Simulation summary

formula & functional & remark & result \\
\hline
BL TaNi$_{2}$S$_{2}$ & r2SCAN+rVV10 & this method failed a lab check: work of separation & work of adhesion 0.383 J m⁻² \\
Li (110) on top of B-ended Mo$_{2}$B (001) & r2SCAN+rVV10 & - & interfacial work of separation 2.32 J m⁻²; work of adhesion (lesser of the work of separation and twice the metal surface energy) 1.10 J m⁻²; contact angle θ 0 deg; interfacial distance 1.52 Å \\
Ag$_{3}$PO$_{4}$ (110) on BaZrO$_{3}$ (110) & r2SCAN+rVV10 & - & interfacial work of separation 1.52 J m⁻²; closest atomic contact across the interface 2.07 Å; dipole potential step across the interface -0.46 eV \\
SrCuAs (10$\bar{1}$2) on SrTa$_{4}$O$_{11}$ (11$\bar{2}$0) & r2SCAN+rVV10 & - & interfacial work of separation 1.41 J m⁻²; closest atomic contact across the interface 1.96 Å \\
TiGe$_{2}$ (010) on Ba$_{5}$Sb$_{4}$ (201) & r2SCAN+rVV10 & this method failed a lab check: work of separation & interfacial work of separation 1.20 J m⁻² \\
TiSb$_{2}$ (101) on HfRu (110) & r2SCAN+rVV10 & - & interfacial work of separation 3.05 J m⁻²; closest atomic contact across the interface 2.52 Å; contact potential difference -0.04 eV \\
Fm-3m TiN(100) on I-4 BPO4(100) & r2SCAN+rVV10 & this method failed a lab check: work of separation & interfacial work of separation 0.41 J m⁻² \\
Ia-3 Sc2O3(110) on Fm-3m K2Se(110) & r2SCAN+rVV10 & - & interfacial work of separation 0.84 J m⁻²; closest atomic contact across the interface 2.54 Å; dipole potential step across the interface 0.75 eV \\